Task: estimate the PET-OMAD-S+D3(BJ) (machine-learned potential) result for monoclinic InAl3Ga2Se5S (Cm, no. 8).
Answer: GH 20.78 GPa, Young's modulus (Voigt–Reuss–Hill average) 52.44 GPa, largest normal-mode wavenumber at the simulation cell's Brillouin-zone center 435.4 cm⁻¹, ΔH_mix relative to InGa5Se5S (Cm) and InAl5Se5S (Cm) -16.28 meV atom⁻¹ and Hill-averaged Poisson ratio 0.262

Q: What does PBE0+SOC give for In2CS (P-4m2)?
A: The GH is 41.18 GPa, the Young's modulus (Voigt–Reuss–Hill average) is 107.2 GPa, the elastic stiffness constant C11 is 169.0 GPa, the elastic stiffness constant C12 is 30.57 GPa, the elastic stiffness constant C13 is 68.98 GPa and the elastic stiffness constant C33 is 134.4 GPa.

Task: estimate the PET-OMat-S (machine-learned potential) result for tetragonal carborundum (P4_2/mnm, no. 136).
Answer: GH 149.0 GPa, Young's modulus (Voigt–Reuss–Hill average) 354.3 GPa, elastic stiffness constant C11 353.8 GPa, elastic stiffness constant C12 105.5 GPa, elastic stiffness constant C13 77.40 GPa and elastic stiffness constant C33 490.7 GPa
In the lab, SiC (phase not stated) shows a Young's modulus of 410 GPa (ceramic, sintered). In the lab, SiC (α, P63mc) shows a shear modulus of 197 GPa.

Task: estimate the GGA-PBEsol result for tetragonal Ti2FePtSb2 (I-42d, no. 122).
Answer: GH 65.78 GPa, Young's modulus (Voigt–Reuss–Hill average) 173.1 GPa, elastic stiffness constant C11 245.4 GPa, elastic stiffness constant C12 117.7 GPa and elastic stiffness constant C13 108.6 GPa

Task: estimate the GGA-PBEsol result for zinc-blende aluminum monophosphide.
Answer: GH 45.79 GPa, Young's modulus (Voigt–Reuss–Hill average) 116.9 GPa, elastic stiffness constant C11 128.0 GPa, elastic stiffness constant C12 66.39 GPa, elastic stiffness constant C44 59.70 GPa and Hill-averaged Poisson ratio 0.276

Task: estimate the GFN1-xTB (tight binding) result for monoclinic InAl2P3 (Cc, no. 9).
Answer: GH 32.39 GPa, Young's modulus (Voigt–Reuss–Hill average) 84.09 GPa, Hill-averaged Poisson ratio 0.298, Vickers hardness (empirical model) 4.891 GPa, isotropic aggregate VP 5.975 km/s and speed of sound (shear waves, polycrystal) 3.204 km/s

Task: estimate the PET-OMat-S (machine-learned potential) result for tetragonal MnNiCu2 (I-4m2, no. 119).
Answer: GH 61.00 GPa, Young's modulus (Voigt–Reuss–Hill average) 159.4 GPa, elastic stiffness constant C11 182.1 GPa, elastic stiffness constant C12 117.7 GPa, elastic stiffness constant C13 114.7 GPa and elastic stiffness constant C33 181.6 GPa

Q: What does PET-OMat-S (machine-learned potential) give for orthorhombic Zr6FeCo5 (Cmmm, no. 65)?
A: The GH is 50.23 GPa, the Young's modulus (Voigt–Reuss–Hill average) is 133.7 GPa, the Hill-averaged Poisson ratio is 0.330, the isotropic aggregate VP is 5.090 km/s, the speed of sound (shear waves, polycrystal) is 2.562 km/s and the θD from elastic constants is 337.8 K.

Q: What does PET-OMat-S (machine-learned potential) give for monoclinic Y6AuAg5 (P2/m, no. 10)?
A: The GH is 27.22 GPa, the Young's modulus (Voigt–Reuss–Hill average) is 71.86 GPa, the Hill-averaged Poisson ratio is 0.320, the isotropic aggregate VP is 3.748 km/s, the speed of sound (shear waves, polycrystal) is 1.930 km/s and the θD from elastic constants is 222.9 K.

Q: What does MACE-MPA-0 (machine-learned potential) give for monoclinic LaInZnTe3 (P2_1/m, no. 11)?
A: The GH is 11.65 GPa, the Young's modulus (Voigt–Reuss–Hill average) is 27.63 GPa, the Hill-averaged Poisson ratio is 0.186, the isotropic aggregate VP is 2.387 km/s, the speed of sound (shear waves, polycrystal) is 1.482 km/s and the θD from elastic constants is 146.5 K.

Q: What does SevenNet-l3i5 (machine-learned potential) give for tetragonal Pt2Co2SiGe (P4mm, no. 99)?
A: The GH is 28.91 GPa, the Young's modulus (Voigt–Reuss–Hill average) is 82.83 GPa, the elastic stiffness constant C11 is 245.2 GPa, the elastic stiffness constant C12 is 178.0 GPa, the elastic stiffness constant C13 is 173.8 GPa and the elastic stiffness constant C33 is 305.0 GPa.

Q: What does PET-OMat-S (machine-learned potential) give for Sc4FeRh3 (I4/mmm)?
A: The GH is 59.65 GPa, the Young's modulus (Voigt–Reuss–Hill average) is 154.9 GPa, the elastic stiffness constant C11 is 204.1 GPa, the elastic stiffness constant C12 is 102.3 GPa, the elastic stiffness constant C13 is 77.69 GPa and the elastic stiffness constant C33 is 228.3 GPa.

Q: What does PET-OMat-S (machine-learned potential) give for Mg2ZnCdS3Se (P4/mmm)?
A: The GH is 39.43 GPa, the Young's modulus (Voigt–Reuss–Hill average) is 100.3 GPa, the elastic stiffness constant C11 is 125.3 GPa, the elastic stiffness constant C12 is 45.92 GPa, the elastic stiffness constant C13 is 47.44 GPa and the elastic stiffness constant C33 is 126.7 GPa.

Task: estimate the Stillinger-Weber (force field) result for monoclinic Cd5STe3Se (Pm, no. 6).
Answer: GH 24.22 GPa, Young's modulus (Voigt–Reuss–Hill average) 62.11 GPa, largest normal-mode wavenumber at the simulation cell's Brillouin-zone center 338.2 cm⁻¹, ΔH_mix relative to Cd5STe4 (Cm) and Cd5SSe4 (Cm) 8.078 meV atom⁻¹, Hill-averaged Poisson ratio 0.282 and isotropic aggregate VP 3.740 km/s

Task: estimate the MACE-MPA-0 (machine-learned potential) result for monoclinic Na2AgCl3 (C2/m, no. 12).
Answer: GH 10.75 GPa, Young's modulus (Voigt–Reuss–Hill average) 28.45 GPa, Hill-averaged Poisson ratio 0.324, isotropic aggregate VP 3.614 km/s, speed of sound (shear waves, polycrystal) 1.846 km/s and θD from elastic constants 217.1 K

Task: estimate the MACE-MPA-0 (machine-learned potential) result for tetragonal LiAgSO4 (I-4, no. 82).
Answer: GH 10.44 GPa, Young's modulus (Voigt–Reuss–Hill average) 28.82 GPa, elastic stiffness constant C11 55.55 GPa, elastic stiffness constant C12 31.42 GPa, elastic stiffness constant C13 34.79 GPa and elastic stiffness constant C33 48.74 GPa

Q: What does SevenNet-l3i5 (machine-learned potential) give for Zr2Co2Al (Immm)?
A: The GH is 22.32 GPa, the Young's modulus (Voigt–Reuss–Hill average) is 63.39 GPa, the Hill-averaged Poisson ratio is 0.420, the isotropic aggregate VP is 4.914 km/s, the speed of sound (shear waves, polycrystal) is 1.824 km/s and the θD from elastic constants is 243.6 K.

Task: estimate the PET-OMAD-S (machine-learned potential) result for trigonal Ta3Nb5C6Si2 (P3m1, no. 156).
Answer: GH 124.9 GPa, Young's modulus (Voigt–Reuss–Hill average) 317.9 GPa, elastic stiffness constant C11 363.5 GPa, elastic stiffness constant C12 142.7 GPa, elastic stiffness constant C13 186.2 GPa and elastic stiffness constant C33 343.5 GPa

Task: estimate the MACE-MPA-0 (machine-learned potential) result for orthorhombic Ta3TiRu4Ni4Pt4 (Immm, no. 71).
Answer: GH 128.7 GPa, Young's modulus (Voigt–Reuss–Hill average) 331.6 GPa, largest normal-mode wavenumber at the simulation cell's Brillouin-zone center 226.2 cm⁻¹, ΔH_mix relative to TaRuNiPt (Pmmm) and TiRuNiPt (Pmmm) -4.270 meV atom⁻¹, Hill-averaged Poisson ratio 0.289 and isotropic aggregate VP 5.440 km/s

Task: estimate the MACE-MPA-0 (machine-learned potential) result for rhombohedral Zn2Cr3AlSe8 (R-3m, no. 166).
Answer: GH 28.67 GPa, Young's modulus (Voigt–Reuss–Hill average) 75.53 GPa, elastic stiffness constant C11 113.3 GPa, elastic stiffness constant C12 51.12 GPa, elastic stiffness constant C13 43.65 GPa and elastic stiffness constant C33 116.7 GPa

Q: What does PET-OMat-S (machine-learned potential) give for Ag2HgSiS4 (Pmn21)?
A: The GH is 16.96 GPa, the Young's modulus (Voigt–Reuss–Hill average) is 45.99 GPa, the largest normal-mode wavenumber at the simulation cell's Brillouin-zone center is 489.8 cm⁻¹, the Hill-averaged Poisson ratio is 0.356, the isotropic aggregate VP is 3.826 km/s and the speed of sound (shear waves, polycrystal) is 1.811 km/s.

Q: What does SevenNet-l3i5 (machine-learned potential) give for trigonal Hf9TaNb2O3 (P-3m1, no. 164)?
A: The GH is 37.24 GPa, the Young's modulus (Voigt–Reuss–Hill average) is 102.6 GPa, the largest normal-mode wavenumber at the simulation cell's Brillouin-zone center is 349.0 cm⁻¹, the Hill-averaged Poisson ratio is 0.378, the isotropic aggregate VP is 3.836 km/s and the speed of sound (shear waves, polycrystal) is 1.700 km/s.

Task: estimate the PET-OMAD-S (machine-learned potential) result for tetragonal LiAgSc2Se4 (I-4, no. 82).
Answer: GH 8.42 GPa, Young's modulus (Voigt–Reuss–Hill average) 23.60 GPa, elastic stiffness constant C11 46.68 GPa, elastic stiffness constant C12 34.79 GPa, elastic stiffness constant C13 36.60 GPa and elastic stiffness constant C33 49.92 GPa

Task: estimate the PET-OMAD-S (machine-learned potential) result for rhombohedral Ge7Si6C3 (R3m, no. 160).
Answer: GH 50.99 GPa, Young's modulus (Voigt–Reuss–Hill average) 130.2 GPa, elastic stiffness constant C11 157.4 GPa, elastic stiffness constant C12 54.59 GPa, elastic stiffness constant C13 60.02 GPa and elastic stiffness constant C33 221.4 GPa